Calculated properties

formula, symmetry, case, method, remark, result
HfGa2, "I4_1/amd, tetragonal", r2SCAN-optimized geometry, HSE06 + Boltzmann transport with a constant mean free path, not checked against measurements, transverse orbital magnetoresistance ratio averaged over three axes for field times mean free path of 100 T nm 2.9 %; transverse orbital magnetoresistance ratio averaged over three axes for field times mean free path of 1000 T nm 55 %; orbital Δρ∥/ρ0 averaged over three axes at Bℓ = 100 T·nm 1.4 %; orbital Δρ∥/ρ0 averaged over three axes at Bℓ = 1000 T·nm 26 %
zirconium nitride, "Fm-3m, cubic", tantalum incorporated on the zirconium sublattice (Ta_Zr), RPBE on r²SCAN geometries, not checked against measurements, solution energy of Ta relative to bulk Ta and bulk Zr 1.74 eV
the reaction SiFI2* → SiFI* + I* on Si-terminated C49-TiSi2(021) (axes a < c < b), -, -, r²SCAN+rVV10//rev-vdW-DF2, not checked against measurements, "surface reaction energy ΔE, each adsorbate in its own cell -0.98 eV"
isolated neutral K–Te diatomic system, -, "lowest-energy state found, classical scattering from the repulsive branch, as a function of c.m. collision energy", scalar-relativistic MP2, not checked against measurements, cross section for momentum transfer at an energy of 100 eV 4.92 Å²; cross section for momentum transfer at an energy of 300 eV 2.89 Å²; cross section for momentum transfer at an energy of 1000 eV 1.44 Å²; cross section for momentum transfer at an energy of 3000 eV 0.707 Å²
tetragonal ZrO2 (P42/nmc) containing 12.5 at.% Ge (cation basis) aggregated on adjacent cation sites, -, "σ = 0, Zr28Ge4O64 supercell", r²SCAN, not checked against measurements, "short lattice constant of the pseudocubic cell 5.054 angstrom; pseudocubic lattice parameter bpc, with apc ≤ bpc ≤ cpc 5.061 angstrom; longest pseudocubic lattice constant 5.244 angstrom"
gas-phase dissociative ionization e⁻ + MoO2Me → Mo(O)Me⁺ + O + 2 e⁻, -, -, CCSD(T)//ωB97X-D3(BJ), not checked against measurements; some of this molecule's thresholds have a large triples correction, "Eth (thermochemical, 0 K) 14.16 eV"
gaseous Zn(OH)(hfac), -, name: (hexafluoroacetylacetonato)(hydroxo)zinc, ωB97M-V//ωB97X-D3(BJ), -, change in cation energy upon geometry optimization from the neutral structure -0.43 eV; anion relaxation energy (E_relaxed − E_neutral geometry) -0.45 eV
Si on C's site near the interface of SiO2 on 4H-SiC(1-100), -, "0.2 Å into the amorphous SiO2 from interface 1, at a site bonded to 1 O + 3 Si, Fermi level at the VBM of 4H-SiC, against Si and graphite", HSE, one site in one model; not checked against measurements, "ΔEf, charge state +1 0.07 eV; ΔEf, charge state 0 0.58 eV; ΔEf, charge state -1 4.21 eV; ΔEf, charge state -2 8.21 eV"
isolated neutral B–Re diatomic system, -, "ΔE = E_pair − ΣE_atom, lowest electronic state identified", scalar-relativistic ωB97M-V, not checked against measurements, pair potential V(r) at r = 0.2 Å 5997.1 eV; pair potential V(r) at r = 0.25 Å 3651.8 eV; pair potential V(r) at r = 0.3 Å 2385.1 eV; pair potential V(r) at r = 0.35 Å 1618.4 eV; pair potential V(r) at r = 0.4 Å 1125.0 eV; pair potential V(r) at r = 0.45 Å 800.7 eV
(001) MgO/BeO superlattice in the rock-salt structure, -, "period of 1 + 1 cation planes, relaxed to zero stress", GGA-PBEsol, not checked against measurements; the rock-salt cell is probably only metastable, energy with respect to 0.5 rock-salt MgO + 0.5 wurtzite BeO 471.0 meV per formula unit
splitting of chemisorbed CH3CH(O)CHN(CH2)CH2 into adsorbed CH3CHCHN(CH2)CH2 and an oxygen adatom on Si-terminated NiSi2(111), -, -, harmonic transition-state theory on rev-vdW-DF2, this method missed its lab check on barriers; a lower minimum than the products' lies just after the saddle, log10 of the backward rate constant in site⁻¹ s⁻¹ at 300 °C and unit coverages 4.5
gas-phase reaction Ga(MeCp)3 → Ga(MeCp)2 + MeCp, -, -, PBE0-D3(BJ), -, shortest Ga-C distance to the leaving group in the reactant geometry 2.020 angstrom; longest gallium-carbon distance to the departing ligand in the reactant 3.382 angstrom; cumulative Wiberg-Mayer bond order of the leaving ligand to the remaining fragment 0.90; compliance-based force constant of the bond that breaks 165 N/m; q_Bader(leaving ligand) in the reactant -0.44 e; electronic dissociation energy to unrelaxed fragments 309 kJ/mol
"4H-SiC(0001), with one OH on each top Si atom", -, "N atom (in C6H18HfN3; bonded to 2 C and Hf; accepting an H bond from O; one of 3 alike) of the adsorbed product of the step O-H* + Hf(NMe2)4 → O-Hf(NMe2)3* + HNMe2, coverage 1.02 per nm²", r²SCAN on r²SCAN+rVV10 geometries, an idealized termination; the product may have lower forms, "net Bader charge of the nitrogen atom in the ground state -1.29 e; Bader charge on core-ionised N, counting the hole's positive charge -1.20 e; change in adsorbate Bader electron population from the ground state to the core-hole state (overestimates electron transfer) 0.16; initial-state ΔBE(N 1s) range across like atoms (max − min) 0.32 eV"
aqueous-phase conversion of [NbO(OH)4(H2O)]⁻ to [NbOF(OH)3(H2O)]⁻ by HF with release of H2O, -, -, ωB97M-V/SMD//B3LYP-D4 with 12 explicit outer waters, "not checked against measurements, and ωB97M-V/SMD's mean absolute error on binding constants is 1.8 log units", log Keq at 25 °C 5.7; standard Gibbs free energy of reaction at 25 °C -32.8 kJ/mol
amorphous phase of In-Ga-Zn-O with 3:1:1 cation stoichiometry, -, "Ga atom (bonded to 5 O; 3.62 Å from the defect) at an O vacancy (charge +2; the missing O was bonded to 3 In; nearest metals In at 2.6 Å, In at 2.6 Å, In at 2.7 Å, In at 3.1 Å and In at 3.5 Å)", LAK on r²SCAN geometries, such values missed their lab check; a learned potential made the glass, quadrupole interaction constant C_Q of the ⁷¹Ga nucleus -6.1 MHz
"otherwise H-covered Si0.75Ge0.25(001)-2×1, strained to the lattice of Si (−1.0%)", -, "reaction Ge2H6(g) → GeH3* + GeH3* (dissociative adsorption; GeH3 goes to the Ge atom and GeH3 to the Si atom) at the two atoms of one dimer (bare Si and bare Ge), 2.36 nm² cell", transition-state theory on r²SCAN+rVV10, this method missed its lab check on barriers; one random arrangement of the alloy, "log10 of the number of barrier crossings per second per free site from the gas at 1 Torr, 400 °C -0.2; log10 of the number of barrier crossings per second per free site from the gas at 1 Torr, 600 °C 0.3; log10 of the number of barrier crossings per second per free site from the gas at 1 Torr, 800 °C 0.7; log10 of the number of barrier crossings per second per free site from the gas at 1 Torr, 1000 °C 0.9; log10 of the rate constant in s⁻¹ from the adsorbed state at 400 °C 6.9; log10 of the rate constant in s⁻¹ from the adsorbed state at 600 °C 8.2"
"trisilylamine adsorbed on chlorinated monoclinic HfO2(-111), with 2.3 terminal Cl and 6.9 bridging Cl per nm²", -, 0.76 intact molecules per nm², r²SCAN+rVV10, -, sum of the net atomic Bader charges over the adsorbate 0.01 e; vacuum level shift upon adsorption -0.01 eV
gaseous S2F2, -, name: disulfur difluoride, ωB97X-D3(BJ), -, "vibrational wavenumber in the harmonic approximation (mode 1 out of 6, lowest first) 188 cm⁻¹; vibrational wavenumber in the harmonic approximation (mode 2 out of 6, lowest first) 301 cm⁻¹; vibrational wavenumber in the harmonic approximation (mode 3 out of 6, lowest first) 335 cm⁻¹; vibrational wavenumber in the harmonic approximation (mode 4 out of 6, lowest first) 635 cm⁻¹; vibrational wavenumber in the harmonic approximation (mode 5 out of 6, lowest first) 730 cm⁻¹; vibrational wavenumber in the harmonic approximation (mode 6 out of 6, lowest first) 768 cm⁻¹"
interstitial Ru in amorphous Zn2SiO4, -, "q = 0, average of the lowest-energy sites of the cells", r²SCAN, a learned potential made the glass, Bader partial charge of ruthenium 0.52 e; total spin moment M_tot 0 μ_B
amorphous oxide of In and Ga in the atomic ratio 1:2, -, "O atom (bonded to 3 Ga; 2.50 Å from the defect) at an O vacancy holding two H (charge 0; as two H on metals; the missing O was bonded to 4 Ga; nearest metals Ga at 1.6 Å, Ga at 2.1 Å, Ga at 2.3 Å, Ga at 2.3 Å and Ga at 3.2 Å)", r²SCAN, not checked against measurements; a learned potential made the glass; with the core hole its sign may differ, initial-state O 1s core-level binding energy shift relative to the O average in the defect-free film -0.25 eV; defect-induced initial-state shift in the O 1s binding energy of the same atom 0.39 eV
the reaction MoO(HCl)NCl* → MoONCl* + HCl* on Mo/N-terminated β-Mo2N(001), -, -, rev-vdW-DF2, this method missed its lab check; a bond is so stretched that an adsorbate may be little more than its pieces, forward activation barrier from the adsorbed reactant 0.34 eV
W_4 adsorbed on Cl-covered α-cristobalite SiO2(101) (4.9 Cl/nm²), -, adsorbed without reacting with the surface, HSE06+D3(BJ)//r²SCAN+rVV10, the same calculation in r2SCAN+rVV10 missed its lab check; may include a change of the surface itself; rests on an intact structure that is metastable against reacting with the surface, energy of the heaped or upright form less the flat-lying form -1.19 eV
an O vacancy with added H near the interface of Al2O3 on GaN(0001), -, "0.8 Å into the amorphous Al2O3 from interface 1, the Ga face, (0001), of GaN against Al2O3", HISS, one site in one model; the passivant doesn't stay bonded at the defect; includes a wider rearrangement of the stack; its depth differs with its charge; the same calculation in HSE06 missed its lab check, energy of the +3/+1 transition level relative to the valence-band edge of GaN 1.90 eV
reaction Ru(EtCp)2* → Ru(cyclo[C(CHCH3)CHCHCHCH])(EtCp)* + H* on Ru(0001) precovered with 3.8 NH per nm², -, 1.59 nm² of surface per periodic cell, RPBE//rev-vdW-DF2, "the reactant is unbound in this method, so this means little", forward activation barrier from the adsorbed reactant 0.82 eV
gaseous ZnCp2, -, name: bis(cyclopentadienyl)zinc, ωB97M-V//ωB97X-D3(BJ), not checked against measurements, ionization energy without geometry relaxation 7.75 eV; adiabatic ionization energy (AIE) 7.46 eV; AEA with rearrangement upon electron attachment 0.43 eV; VDE of the rearranged anion 1.86 eV
the reaction CC(CF3)O* → CF3CO* + C* on Ir(211), -, -, RPBE//rev-vdW-DF2, not checked against measurements, "surface reaction energy ΔE, each adsorbate in its own cell -0.61 eV"
the gas-phase oxidative addition CuCl + SiH2Cl2 → Cu(SiH2Cl)Cl2, -, -, ωB97X-D3(BJ), "a species has a lower, rearranged form; a species is a high-lying triplet, not what would really form", Hirshfeld atomic charge q(Cu) in the product 0.47 e
non-crystalline InGaZnO4 formed by cooling at 3 kelvin per picosecond, -, "Zn atom (bonded to 4 O; to 5 O without the defect; 2.96 Å from the defect) at an O vacancy (charge +2; the missing O was bonded to 1 In, 1 Ga and 2 Zn; nearest metals Zn at 2.2 Å, In at 2.5 Å, Ga at 2.7 Å, Zn at 3.0 Å and In at 3.5 Å)", LAK on r²SCAN geometries, such values missed their lab check; a learned potential made the glass; includes a lasting rearrangement of the glass, ⁶⁷Zn quadrupole coupling C_Q (eQV_zz/h) 25.3 MHz
"tetragonal (P42/nmc) ZrO2 with Y on 12.5% of the cation sites and compensating vacancies on 3.12% of the O sites, with the dopants clustered on neighbouring sites", -, "σ = 0, Zr28Y4O62 supercell", r²SCAN+rVV10, -, Y effective coordination number 7.6; mean bond length at Y sites 2.319 angstrom; Zr effective coordination number 6.8; mean bond length at Zr sites 2.158 angstrom; O effective coordination number 3.5; mean bond length at O sites 2.173 angstrom
amorphous phase of In-Ga-Zn-O with 1:2:1 cation stoichiometry, -, "O atom (bonded to 2 Ga and 2 Zn; 3.03 Å from the defect) at an O vacancy (charge +2; the missing O was bonded to 1 In, 2 Ga and 1 Zn; nearest metals Ga at 2.4 Å, Zn at 2.5 Å, In at 2.5 Å, Ga at 2.8 Å and Ga at 3.6 Å)", HSE06 on r²SCAN geometries, such values missed their lab check; a learned potential made the glass, oxygen-17 quadrupolar coupling C_Q 2.62 MHz
amorphous phase of In-Ga-Zn-O with 2:2:1 cation stoichiometry, -, "Ga atom (bonded to 5 O; 3.87 Å from the defect) at interstitial H (charge -1; as H on metal; nearest metals Zn at 1.6 Å, In at 1.9 Å, In at 3.0 Å, Zn at 3.3 Å and Zn at 3.3 Å)", r²SCAN, such values missed their lab check; a learned potential made the glass; usually not the lowest form at this charge; includes a lasting rearrangement of the glass, quadrupole interaction constant C_Q of the ⁷¹Ga nucleus 27.2 MHz; asymmetry parameter η of the electric field gradient tensor 0.29
gaseous Rh(CO)3, -, name: tricarbonylrhodium, ωB97M-V//ωB97X-D3(BJ), -, RMS radius of the vertically ionized orbital 1.8 angstrom